Computed values

orthorhombic RhTe₃ (space group Pnnm) was studied in r2SCAN+D4, where its highest ρλ among the transport axes equals 505.8 10⁻¹⁶ Ω m² and its ratio of the largest to the intermediate principal plasma frequency equals 1.1.
Within r2SCAN+D4, rhombohedral Ta₂BSe₂ (space group R3̄m) is found to have a highest ρλ among the transport axes of 24.3 10⁻¹⁶ Ω m² and an average basal-plane plasma frequency ωpl of 2.88 eV.
1T-SiTe₂ was studied in r2SCAN+D4, where its highest ρλ among the transport axes equals 103.2 10⁻¹⁶ Ω m² and its average basal-plane plasma frequency ωpl equals 3.98 eV.
Ta4NiSi (space group P4/nbm) was studied in a sum over the Fermi surface (r2SCAN on LDA's structure, without spin-orbit coupling), where its highest ρλ among the transport axes equals 26.3 10⁻¹⁶ Ω m² and its spin polarization of the current (negative for minority spin) equals 0.0 %.